Computed values

According to r²SCAN on HSE06 geometries, a substitutional F impurity at the O site (FO) in zircon-type ZrSiO4 (charge 0, spin 1/2, about Cs symmetry, nucleus: Zr with 8 O at 2.12 to 2.31 Å, 3.63 Å from the atom with the most spin) (remark: not checked against measurements; this charge is never the stable one) has a quadrupole interaction constant eQV_zz/h for zirconium-91 of -23.0 MHz.

At the DFT (r2SCAN) level, an In atom (bonded to 5 O; to 6 O without the defect; 3.88 Å from the defect) at interstitial H (charge +1; as a hydroxyl; nearest metals Zn at 2.5 Å, Zn at 2.5 Å, Zn at 2.7 Å, Zn at 2.7 Å and In at 2.8 Å) in amorphous In-Zn-O with In:Zn = 1:2 (remark: not checked against measurements; a learned potential made the glass; without the cell's charged background, about 0.2 eV higher per unit of positive charge; with the core hole its sign may differ) shows an initial-state In 1s core-level binding energy shift relative to the In average in the defect-free film of -0.13 eV and an initial-state In 1s core-level binding energy shift relative to the same atom in the defect-free structure of 0.00 eV.

At the r²SCAN on HSE06 geometries level, a substitutional Zn impurity at the Y site (ZnY) in C-type Y2O3 (charge +2, spin 3/2, on the Y site with 6 O at a mean 2.28 Å, about C3 symmetry, nucleus: O with 1 Zn at 1.94 Å and 3 Y at 2.30 to 2.36 Å, 2.91 Å from the atom with the most spin, mean of 3 alike) (remark: a lower, rearranged state exists; the ground state is unsure) shows a ¹⁷O quadrupole coupling constant of -3.24 MHz and a spin-up minus spin-down electron count in the atom's Voronoi cell of 0.063 electrons.

According to DFT (r2SCAN), an unsupported 1.83-nm-thick nanosheet with (100) faces, made of Al2Sc (space group No. 227) (19-atomic-layer slab with two Al-terminated surfaces) has an optimized spacing between layers 1 and 2, counted from the top surface of 0.994 Å, an optimized spacing between layers 2 and 3, counted from the top surface of 0.893 Å and an optimized spacing between layers 3 and 4, counted from the top surface of 0.937 Å.